GaAmTeO$_6$ (P-31c, no. 163) | r²SCAN | Bader volume averaged over Ga sites: 6.9 Å3 | Bader volume averaged over Am sites: 18.4 Å3 | Bader volume averaged over Te sites: 8.4 Å3 | Bader volume averaged over O sites: 13.8 Å3
Mg$_4$PtCu (I422, no. 97) | r²SCAN | Bader volume averaged over Mg sites: 8.9 Å3 | Bader volume averaged over Pt sites: 43.9 Å3 | Bader volume averaged over Cu sites: 29.5 Å3
C$_6$H$_5$NO$_4$S (P2$_1$/c, no. 14) | r2SCAN+rVV10 | Bader volume averaged over C sites: 9.1 Å3 | Bader volume averaged over H sites: 4.9 Å3 | Bader volume averaged over O sites: 16.6 Å3 | Bader volume averaged over N sites: 7.2 Å3 | Bader volume averaged over S sites: 23.4 Å3
Sr$_2$MnNi$_3$As$_4$ (P-4m2, no. 115) | r²SCAN | Bader volume averaged over Sr sites: 17.3 Å3 | Bader volume averaged over Mn sites: 13.5 Å3 | Bader volume averaged over Ni sites: 14.3 Å3 | Bader volume averaged over As sites: 22.0 Å3
Ti3NbAl3 (P63/m) | r²SCAN | Bader volume averaged over Ti sites: 13.8 Å3 | Bader volume averaged over Nb sites: 21.3 Å3 | Bader volume averaged over Al sites: 17.2 Å3
Nb3Se5 (P1) | r²SCAN | Bader volume averaged over Nb sites: 14.4 Å3 | Bader volume averaged over Se sites: 25.0 Å3
Mg$_5$PdAu$_4$ (P4/mmm, no. 123) | r²SCAN | Bader volume averaged over Mg sites: 5.6 Å3 | Bader volume averaged over Pd sites: 26.8 Å3 | Bader volume averaged over Au sites: 29.1 Å3
K$_2$CeCuCl$_8$ (P-1, no. 2) | r2SCAN+U+rVV10 | Bader volume averaged over K sites: 20.7 Å3 | Bader volume averaged over Ce sites: 17.7 Å3 | Bader volume averaged over Cu sites: 11.7 Å3 | Bader volume averaged over Cl sites: 32.2 Å3
Sc4In3Ge (Pmm2) | r²SCAN | Bader volume averaged over Sc sites: 13.4 Å3 | Bader volume averaged over In sites: 32.9 Å3 | Bader volume averaged over Ge sites: 31.0 Å3
Y$_{13}$In$_2$ (P-1, no. 2) | r²SCAN | Bader volume averaged over Y sites: 29.5 Å3 | Bader volume averaged over In sites: 45.1 Å3
YCuAuGa$_2$ (P4/nmm, no. 129) | r²SCAN | Bader volume averaged over Y sites: 16.3 Å3 | Bader volume averaged over Cu sites: 17.1 Å3 | Bader volume averaged over Au sites: 22.8 Å3 | Bader volume averaged over Ga sites: 17.0 Å3
Ac$_6$CrSi$_2$S$_{14}$ (P1, no. 1) | r2SCAN+rVV10 | Bader volume averaged over Cr sites: 12.2 Å3 | Bader volume averaged over Ac sites: 24.0 Å3 | Bader volume averaged over Si sites: 5.5 Å3 | Bader volume averaged over S sites: 29.1 Å3
La$_2$Ni$_4$AlSi (P-3m1, no. 164) | r²SCAN | Bader volume averaged over La sites: 22.8 Å3 | Bader volume averaged over Ni sites: 17.5 Å3 | Bader volume averaged over Al sites: 9.7 Å3 | Bader volume averaged over Si sites: 18.3 Å3
NbVO$_4$ (C2/m, no. 12) | r2SCAN+U | Bader volume averaged over Nb sites: 9.6 Å3 | Bader volume averaged over V sites: 8.0 Å3 | Bader volume averaged over O sites: 14.5 Å3
YFeIr (Imma, no. 74) | r²SCAN | Bader volume averaged over Y sites: 14.3 Å3 | Bader volume averaged over Fe sites: 14.1 Å3 | Bader volume averaged over Ir sites: 23.5 Å3
LaTiTaIr$_2$ (I-4m2, no. 119) | r²SCAN | Bader volume averaged over La sites: 21.8 Å3 | Bader volume averaged over Ti sites: 10.7 Å3 | Bader volume averaged over Ta sites: 15.9 Å3 | Bader volume averaged over Ir sites: 27.4 Å3
ZrRhPt$_6$ (P4/mmm, no. 123) | r²SCAN | Bader volume averaged over Zr sites: 11.2 Å3 | Bader volume averaged over Rh sites: 13.9 Å3 | Bader volume averaged over Pt sites: 16.7 Å3
Sc3Pt4Zn (P4/mmm) | r²SCAN | Bader volume averaged over Sc sites: 9.8 Å3 | Bader volume averaged over Pt sites: 23.3 Å3 | Bader volume averaged over Zn sites: 11.7 Å3
Cs4PdAs2S8 (P-1) | r2SCAN+rVV10 | Bader volume averaged over Cs sites: 37.8 Å3 | Bader volume averaged over Pd sites: 19.9 Å3 | Bader volume averaged over As sites: 14.4 Å3 | Bader volume averaged over S sites: 32.9 Å3
Ba$_4$CrNb$_3$O$_{12}$ (Im-3m, no. 229) | r2SCAN+U | Bader volume averaged over Ba sites: 21.0 Å3 | Bader volume averaged over Cr sites: 8.1 Å3 | Bader volume averaged over Nb sites: 9.5 Å3 | Bader volume averaged over O sites: 12.4 Å3
CaYCuZn (F-43m, no. 216) | r²SCAN | Bader volume averaged over Ca sites: 14.0 Å3 | Bader volume averaged over Y sites: 18.3 Å3 | Bader volume averaged over Cu sites: 27.6 Å3 | Bader volume averaged over Zn sites: 28.4 Å3
Y$_8$NTe$_4$Se$_3$ (R-3m, no. 166) | r2SCAN+rVV10 | Bader volume averaged over Y sites: 16.5 Å3 | Bader volume averaged over N sites: 19.5 Å3 | Bader volume averaged over Te sites: 39.3 Å3 | Bader volume averaged over Se sites: 30.9 Å3
Y$_2$ZrPt$_2$ (P4/mbm, no. 127) | r²SCAN | Bader volume averaged over Y sites: 16.0 Å3 | Bader volume averaged over Zr sites: 21.0 Å3 | Bader volume averaged over Pt sites: 30.1 Å3
Y$_4$CoZn (C2/c, no. 15) | r²SCAN | Bader volume averaged over Y sites: 21.9 Å3 | Bader volume averaged over Co sites: 28.8 Å3 | Bader volume averaged over Zn sites: 38.3 Å3
Ta$_2$CoRh (P4/mmm, no. 123) | r²SCAN | Bader volume averaged over Ta sites: 14.2 Å3 | Bader volume averaged over Co sites: 13.9 Å3 | Bader volume averaged over Rh sites: 17.7 Å3
CaSnGe (P3m1, no. 156) | r²SCAN | Bader volume averaged over Ca sites: 15.5 Å3 | Bader volume averaged over Sn sites: 34.2 Å3 | Bader volume averaged over Ge sites: 30.6 Å3
Ba3SrSn12 (Pmm2) | r²SCAN | Bader volume averaged over Ba sites: 28.9 Å3 | Bader volume averaged over Sr sites: 21.9 Å3 | Bader volume averaged over Sn sites: 33.7 Å3
HgCr5Se8 (C2/m) | r²SCAN | Bader volume averaged over Hg sites: 33.6 Å3 | Bader volume averaged over Cr sites: 10.7 Å3 | Bader volume averaged over Se sites: 26.8 Å3
RbAlBP$_2$O$_8$(OH) (P2$_1$/c, no. 14) | r²SCAN | Bader volume averaged over Rb sites: 26.5 Å3 | Bader volume averaged over Al sites: 3.2 Å3 | Bader volume averaged over H sites: 3.0 Å3 | Bader volume averaged over B sites: 1.1 Å3 | Bader volume averaged over P sites: 2.7 Å3 | Bader volume averaged over O sites: 15.2 Å3
LaPd$_6$Si$_6$ (Ibam, no. 72) | r²SCAN | Bader volume averaged over La sites: 20.5 Å3 | Bader volume averaged over Pd sites: 17.5 Å3 | Bader volume averaged over Si sites: 13.0 Å3
In2Bi (Immm) | r2SCAN+rVV10 | Bader volume averaged over In sites: 26.3 Å3 | Bader volume averaged over Bi sites: 33.7 Å3
NaCl-type holmium monoselenide | r²SCAN | Bader volume averaged over Ho sites: 16.7 Å3 | Bader volume averaged over Se sites: 29.6 Å3